Computed values

PBE run on YGaSc2Al2N6 (space group C2, monoclinic) finished: energy of mixing ΔE_mix (reference states: YScAlN3 and GaScAlN3, both in space group Imm2) = 6.843 meV atom⁻¹